Computed values

- low-density a-InGaZnO4 model with ρ = 5.53 g·cm⁻³, In atom (bonded to 6 O; 3.96 Å from the defect) at an O vacancy holding one H (charge -1; as H on metal; the missing O was bonded to 1 In and 2 Zn; nearest metals Zn at 1.2 Å, In at 1.9 Å, Zn at 2.1 Å, Ga at 3.1 Å and Zn at 3.7 Å): DFT (r2SCAN) (remark: not checked against measurements; a learned potential made the glass; metals trap two of the electrons, and in HSE06 such forms are almost never as stable as charge +1; includes a lasting rearrangement of the glass; without the cell's charged background, about 0.2 eV higher per unit of positive charge; with the core hole its sign may differ) In 1s BE shift (initial state only) vs. mean In BE of the defect-free film -0.21 eV, initial-state In 1s core-level binding energy shift relative to the same atom in the defect-free structure -0.21 eV